amorphous indium gallium zinc oxide with an atomic ratio of In:Ga:Zn = 2:2:1, Zn atom (bonded to 4 O at 1.87 to 2.35 Å), defect-free quenched configuration #2 / HSE06 on r2SCAN geometries (remark: such values missed their lab check; a learned potential made the glass; the sign means little, as η is near 1) / ⁶⁷Zn C_Q: 34.3 MHz
N at the Σ11 (332)[1-10] symmetric tilt grain boundary of fcc Cu, most stable site, solute coverage of 1 atom per 1.20 nm² / r²SCAN / solute-to-nearest-Cu distance for the N solute: 2.05 Å / atoms-in-molecules (AIM) charge of the N solute atom: -1.22 e / Voronoi atomic volume of segregated N: 8.1 Å3
alpha-SnO, N replacing O, charge -1, atom: O with 4 Sn at 2.17 to 2.28 Å and 1 N at 2.77 Å, 2.8 Å from the defect / r²SCAN / ground-state Bader charge of O: -1.32 e / shift in the QTAIM atomic charge of O from its value in the defect-free crystal: 0.00 e
(2×2)-O/Ru(0001) (0.25 ML, hcp hollow), Ru atom (in O2Ru; bonded to 2 O, and to 2 Ru of the surface) of reacted RuO4 (split into O2Ru (on Ru) and 2 × O (on Ru)), surface coverage 0.99 nm⁻² / r2SCAN ΔSCF on r2SCAN+rVV10 geometries (remark: not checked against measurements; other products may be lower; less sure for a transition metal in a compound) / Ru 3d5/2 BE shift from Ru with 4 bonded O neighbors in RuO4 vapor (WF of the adsorbate-free surface added): -9.20 eV / Ru 3d5/2 BE shift due to initial-state effects, relative to Ru with bonds to 4 O in RuO4 vapor, with the adsorbate-free surface's WF added: -4.95 eV / core-hole relaxation component of the ruthenium 3d5/2 binding energy shift relative to Ru bonded to 4 O in an isolated RuO4 molecule, vacuum-aligned by adding the work function of the adsorbate-free slab: -4.25 eV
W(110) (clean surface), (tert-butylimido)tris(dimethylamido)tantalum adsorbed, in-plane cell area 1.13 nm², pressure of the gas 10 Pa / transition-state theory on r2SCAN+rVV10 / log10 of the equilibrium fractional coverage by the intact molecule at 250 °C, ignoring reactions: 0.0
a 4-layer stack of WS2 in AbA BaB AbA BaB stacking, sites lettered from the bottom, anions in capitals / LDA (remark: not checked against measurements) / lattice constant (fixed at the monolayer value): 3.131 Å / change in electrostatic potential from the bottom vacuum to the top vacuum: 0.0 mV / P_2D (out of plane, positive upward): 0.000 pC/m
Ga2O3 in the amorphous phase, Ga atom (neighbours O at 1.78, 1.80, 1.84 and 1.88 Å; nearest metal Ga at 3.01 Å; 2.28 Å from the defect) at an O vacancy (charge +1; the missing O was bonded to 3 Ga; nearest metals Ga at 1.5 Å, Ga at 1.8 Å, Ga at 2.3 Å, Ga at 3.2 Å and Ga at 3.3 Å) / HSE06 on r2SCAN geometries (remark: not checked against measurements; a learned potential made the glass; this method's Ga and In couplings were 30 to 70% too small in two measured radicals; the isotropic part lacks core polarization; this form is never the stable one in HSE06) / isotropic hyperfine coupling a_iso of gallium-69: -33.0 MHz / principal value of A(⁶⁹Ga) with the smallest magnitude: -32.0 MHz / gallium-69 principal hyperfine parameter A of intermediate magnitude: -33.2 MHz / largest-magnitude principal value of the ⁶⁹Ga hyperfine tensor: -33.7 MHz
Al3Ir (No. 194), crystal structure from r2SCAN / LAK + Boltzmann transport with a constant mean free path (remark: the same calculation in r2SCAN missed its lab check) / Hall carrier density at 295 K from the absolute value of the average Hall coefficient: 3.24 ×10²² cm⁻³ / Hall mobility at 295 K normalized to a 1 nm mean free path: 0.697 cm²/(V s)
amorphous Cu50Zr50 with one zirconium atom removed, averaged over the different sites / PBEsol on r2SCAN geometries (remark: not checked against measurements; a learned potential made the glass; only 1 site gave a value; sites were chosen for an easy hop of the host's atom) / vacancy migration barrier via a neighboring Zr atom: 0.25 eV
methyl-functionalized amorphous SiO2 (model of SiOCH) with 2.8 Si-CH3/nm² and 1.4 OH/nm², reaction O-H* + BCl3 → O-BCl2* + HCl, slab cell with a surface area of 1.45 nm² / ωB97M-V//r2SCAN+rVV10 (remark: r2SCAN+rVV10 missed its lab check on barriers; one patch of a glass that a learned potential made; the slab may have a lower form) / activation energy from the adsorbed state: 0.77 eV / apparent barrier (transition state vs. separated reactants): 0.23 eV
wz-CoO(0001) with 5.7 bridging OH nm⁻², as a model of the native oxide on cobalt, reaction O-H* + Ru(tmm)(CO)3 → O-Ru(CO)3(tmm·H)* (Ru(tmm)(CO)3 = tricarbonyl(trimethylenemethane)ruthenium) at a full inhibitor layer of acetylacetone (enol) (bound by Hacac + OH* → C5H7O2* + H2O; 2.8 per nm²), slab cell with a surface area of 1.40 nm² / rev-vdW-DF2//r2SCAN+rVV10 (remark: not checked against measurements; from a constrained structure, not a true saddle; other bonds change too; this method nearly closes the oxide's gap) / apparent barrier (transition state vs. separated reactants): 2.07 eV / activation energy from the adsorbed state: 2.58 eV / inhibitor-induced shift in transition-state energy (inhibited minus uninhibited surface, each at its best site): 1.62 eV
rhombohedral LaAlO3, H at an interstitial site, defect charge of +1 / r²SCAN (remark: such values missed their lab check) / initial-state O 1s core-level binding energy shift relative to the pristine crystal for an atom 1.0 Å from the defect center: 1.95 eV / initial-state O 1s core-level binding energy shift relative to the pristine crystal for an atom 1.7 Å from the defect center: 0.43 eV / initial-state O 1s core-level binding energy shift relative to the pristine crystal for an atom 2.2 Å from the defect center: 0.14 eV / initial-state O 1s core-level binding energy shift relative to the pristine crystal for an atom 2.6 Å from the defect center: 0.13 eV / initial-state O 1s core-level binding energy shift relative to the pristine crystal for an atom 2.7 Å from the defect center: 0.14 eV / initial-state O 1s core-level binding energy shift relative to the pristine crystal for an atom 2.9 Å from the defect center: 0.10 eV
surface reaction CHNH_ads → CH_ads + NH_ads over Mo(321) / harmonic transition-state theory on rev-vdW-DF2 (remark: this method missed its lab check on barriers) / log10(kf/s⁻¹) at 200 °C: 7.9 / log10(kf/s⁻¹) at 300 °C: 8.9 / log10(kf/s⁻¹) at 400 °C: 9.5 / log10 of the reverse rate coefficient in s⁻¹ per surface site at 300 °C, for unit coverages of the reacting species: -0.8
ZnInGaO4 (No. 160), vanadium replacing Zn, ordered structure, +3 charge state / r²SCAN / V off-centering distance d_off: 0.09 Å
Si3Ge (P-4m2) with Sn on 6.25% of the Ge sites (7.5×10²⁰ cm⁻³), ordered alloy, periodic array of neutral dopants, at the undoped r2SCAN lattice, no spin-orbit coupling / HSE06 on r2SCAN geometries (remark: not checked against measurements) / CB velocity ratio (doped/undoped, corrected for zone folding, at the EF expected for 1 e⁻ per dopant): 1 / Bloch spectral weight of the unfolded CB where EF would lie if each dopant donated one electron: 99 % / Sn contribution to the conduction band at the energy reached by filling it with one electron per dopant: 1.8 % / wavefunction weight of the undoped conduction band on the replaced atom, at the nominal Fermi level for one electron per impurity atom: 1.7 %
dissociation of adsorbed SiCl2N(CH3)2 into adsorbed SiClN(CH3)2 and an adsorbed Cl atom on Si-terminated IrSi(011) (axes b < a < c) / RPBE//rev-vdW-DF2 / transition-state energy relative to the adsorbed reactant: 0.36 eV
WSSe/WSe2 heterobilayer with AbA CaC stacking (WSSe on top, Se-W-S from bottom to top), sites labeled bottom to top, uppercase for anions and lowercase for cations, strained to the same lattice parameter / LDA (remark: not checked against measurements) / theoretical electronic band gap: 1.34 eV
the reaction CCCHCC* → CHCC* + C2* on Al-terminated θ-CuAl2(001) / harmonic transition-state theory on r2SCAN+rVV10//rev-vdW-DF2 (remark: the same calculation in rev-vdW-DF2 missed its lab check on barriers) / log10(kf/s⁻¹) at 200 °C: 4.4 / log10(kf/s⁻¹) at 300 °C: 5.7 / log10(kf/s⁻¹) at 400 °C: 6.7
otherwise H-covered Si(001)-2×1, band of the antisymmetric deformation of SiH3 bonded to Ge (2 modes per cell) at the reacting site after the step SiH4(g) → SiH3* + H* (at the two atoms of one dimer (bare Si and bare Ge)), 2.4 nm² cell / r2SCAN+rVV10 (remark: not checked against measurements; this method's intensities are noisy on Si and Ge, and weak ones by twofold or more; the product may have lower forms) / surface-normal component of the infrared intensity per cell: 4.3 km/mol
dissociative attachment process e + SiH3(CF3) → H⁻ + SiH2(CF3) in the gas phase / B2GP-PLYP-D3(BJ)//ωB97X-D3(BJ) (remark: not checked against measurements) / thermochemical threshold at 0 K: 3.37 eV
gas-phase dissociation RuMeF2 → RuF2 + CH3 / CCSD(T)//ωB97X-D3(BJ) (remark: not checked against measurements) / bond dissociation energy at 0 K: 1.99 eV
initially bare Al(100), after adsorbing 9.4 F per nm², 1.27 nm² cell / rev-vdW-DF2//r2SCAN+rVV10 (remark: a rebuilt layer, which a real surface needn't reach; r2SCAN+rVV10 missed its lab check on level shifts) / work function: 5.67 eV / Φ(modified) − Φ(unmodified): 1.23 eV
amorphous In-Ga oxide (In:Ga = 1:1), Ga atom (neighbours O at 1.86, 1.87 and 1.87 Å; nearest metal Ga at 2.80 Å; 1.91 Å from the defect) with the most spin in its sphere at an O vacancy (charge +1; the missing O was bonded to 1 In and 2 Ga; nearest metals Ga at 1.9 Å, Ga at 2.0 Å, In at 2.5 Å, In at 2.9 Å and Ga at 3.2 Å) / HSE06 on r2SCAN geometries (remark: a learned potential made the glass; it may ionize in a larger cell; this form is never the stable one in HSE06) / s contribution to the local spin moment in the PAW sphere: 0.072 electrons / on-site p spin magnetisation within the PAW radius: 0.085 electrons / atomic d spin population ρd within the PAW radius: 0.017 electrons
gaseous SiCl2(OMe), name: dichloro(methoxo)silicon / ωB97M-V without VV10//ωB97X-D3(BJ) / dipole moment μ: 2.22 D